Simulation summary

- Zr3S4Te2 (P-3m1): rev-vdW-DF2 formation energy -1.43 eV per atom